HSE06 on r2SCAN geometries run on GaP (F-43m) with Be on 3.12% of the Ga sites (7.7×10²⁰ cm⁻³), periodic array of neutral dopants, at the undoped r2SCAN lattice, no spin-orbit coupling (remark: not checked against measurements) finished: energy of the L-point electron valley measured from the conduction-band edge, without doping = 0.240 eV, conduction valley shift (EL − Ec)_doped − (EL − Ec)_undoped = -0.004 eV, position of the Γ conduction-band minimum relative to Ec before doping = 0.508 eV, Δ(EΓ − Ec) of the Γ conduction valley on doping = 0.003 eV
TASK on r2SCAN geometries run on cadmium-doped SiGe (F-43m) with a dopant concentration of 3.7×10²⁰ atoms/cm³ (1.56% of the silicon replaced), ordered alloy, periodic array of neutral dopants, at the undoped r2SCAN lattice, no spin-orbit coupling (remark: not checked against measurements; its carriers are neither clearly free nor bound) finished: energy of the L-point electron valley measured from the conduction-band edge, without doping = 0.541 eV, conduction valley shift (EL − Ec)_doped − (EL − Ec)_undoped = -0.009 eV